Computed values

With HSE06 hybrid DFT, we obtain for trigonal rhodium vanadium oxide (Rh2VO6) (space group P321) a calculated lowest direct bandgap of 0.30 eV.
With r2SCAN meta-GGA, we obtain for SrAgAu2Ge (space group Imm2) a germanium 4p occupation number per atom of 3.4 and an occupied Ge 4p band center relative to the Fermi level of -3.09 eV.
Calculations on monoclinic YbCo(OH)2Cl2 (space group Pm) with r²SCAN+U+rVV10 yield a net magnetization of 0.38 Bohr magnetons per atom.
With r²SCAN+rVV10, we obtain for monoclinic antimony telluride (space group C2/m) a conduction-band effective mass at 2° from the a axis of 0.11 m0, an electron effective mass along [010] of 0.17 m0 and an electron effective mass in a direction tilted 2 degrees from the perpendicular to the ab plane of 0.38 m0.